At the r²SCAN+rVV10 level, MgHgSe2 (space group P-4m2, No. 115) shows a mercury 5d occupation number per atom of 10, an occupied Hg 5d band centre relative to the VBM of -6.15 eV, a selenium 4p occupation number per atom of 5.2 and an occupied Se 4p band centre relative to the VBM of -1.97 eV.

At the r²SCAN level, YNi4Sn6 (space group I-42m, No. 121) shows a tin 5p occupation number per atom of 2.7 and an occupied Sn 5p band centre relative to EF of -3.81 eV.